r2SCAN+rVV10 gives RbMn2AlO6 (space group P-31m) (remark: the magnetic order is undecided) a magnetic moment of 0.60 μ_B/atom.

r²SCAN predicts that Gd3PbN (space group Pm-3m) has a theoretical density of 9.94 g/cm3, an energy relative to competing phases of 22 meV per atom, a cohesive energy per atom of 5.00 eV per atom and an electronic DOS g(EF) of 0.47 per eV per atom.

r2SCAN+rVV10 predicts that ZnPt3O6 (space group Cmmm) has a theoretical density of 11.16 g/cm3, an energy relative to competing phases of -42 meV per atom and a cohesive energy per atom of 4.61 eV per atom.

r²SCAN gives KCaAu2P2 (space group P-3m1) a theoretical density of 6.41 g/cm3, a cohesive energy per atom of 3.52 eV per atom and an electronic DOS g(EF) of 0.16 per eV per atom.

GGA-PBE gives AgLaO2 (space group P6_3/mmc) a calculated E_gap of 2.88 eV.

r²SCAN gives BaCl2F8 (space group I422) a mean atomic volume of 17.9 A^3/atom.

r2SCAN+U predicts that calcite-type VBO3 has a theoretical density of 4.05 g/cm3 and an energy relative to competing phases of -42 meV per atom.

r²SCAN gives CaIr4Zn2Ge2 (space group Immm) a theoretical density of 12.34 g/cm3, an energy relative to competing phases of 117 meV per atom, a cohesive energy per atom of 4.99 eV per atom and an electronic DOS g(EF) of 0.30 per eV per atom.

diffusion Monte Carlo on cohesion (with LDA's fixed nodes, against r2SCAN) gives Be10Al2C5N2 (space group R3m) a DMC correction to the cohesive energy of -0.24 eV per atom.

r²SCAN gives AgRhTiS4 (space group Imma) a calculated E_gap of 0.23 eV.

GGA-PBE predicts that W3BP2 (space group P-62m) has a ΔEf of -0.38 eV per atom.

r²SCAN predicts that K2ZnI4 (space group P2_1) has a ΔEf of -1.28 eV per atom.

r2SCAN+rVV10 gives KNa4BiO5 (space group C2/m) a theoretical density of 4.19 g/cm3, an energy relative to competing phases of 33 meV per atom and a cohesive energy per atom of 3.51 eV per atom.

HSE gives Cs2LiYBi2 (space group P-4m2) a calculated E_gap of 1.79 eV.

r²SCAN gives Cs2AuO (space group Pnnm) a theoretical density of 6.53 g/cm3, an energy relative to competing phases of 66 meV per atom and a cohesive energy per atom of 2.79 eV per atom.

r2SCAN+rVV10 gives CsAu3Tl2As2 (space group R-3m) a ΔEf of -0.23 eV per atom.

r2SCAN+rVV10 predicts that LiCuI2 (space group P3m1) has a magnetic moment of 0.00 μ_B/atom.

r2SCANh gives Li5AgO4 (space group I-4) a calculated E_gap of 2.84 eV.

r²SCAN gives Li2CuCl4 (space group C2/m) a mean atomic volume of 19.2 A^3/atom.

r2SCAN+rVV10 predicts that UO2(OH)2·2H2O (space group P2_1/c) has a mean atomic volume of 11.0 A^3/atom.

As measured, KNiF3 (Pm-3m) has a Curie-Weiss temperature of -851 K (fit above 650 K). r2SCAN+U fit to orders predicts that cubic perovskite KNiF3 (transition: Néel) has a θCW (fit to energies of magnetic configurations) of -290 K, a magnon bandwidth W from a fit to the energies of magnetic configurations of 69 meV and a magnon speed from a fit to the energies of magnetic configurations of 24.4 km/s.

r2SCAN+U+rVV10 gives Al2VO3(OH)3 (space group Pnma) (remark: the magnetic order is undecided) a magnetic moment of 0.00 μ_B/atom.

a learned potential, on a structure that the potential relaxed and DFT didn't predicts that Y6Pb5 (space group C2/m) has a volume after relaxation with a machine-learning interatomic potential instead of DFT of 27.67 A^3/atom, a ΔEf with both energy and relaxation from an ML potential instead of DFT of -0.590 eV per atom and a MLIP energy above competing phases (MLIP-relaxed structure, no DFT relaxation) of 137 meV per atom.

HSE predicts that Nd2Dy4O9 (space group Cm) (remark: 4f levels left out) has a calculated E_gap of 5.26 eV.